Calculated properties

When SnSb2O4 [R-3m] (at 1 GPa) is calculated with PBE+D3(BJ), the density of states at the Fermi level is 0.175 states/eV per atom.
We ran PBEsol+D3(BJ) on Ga5AlN6 [Cm, #8] and found that its hole mass (harmonic mean over directions) is 0.440 m_e.
When CdZnW2O8 [P2, #3] (strained +4.5% in shear between [001] and [010]) is calculated with PBE, the energy relative to the unstrained cell is 3.866 meV/atom and the shear stress is 2.233 GPa.
We ran PBEsol on Ba3AlNbO7 [I4mm] (on the lattice of Sr3AlNbO7) and found that its mean distance to the nearest neighbour is 2.081 Å and its mean distance from the Ba site to its first shell of neighbours is 2.677 Å.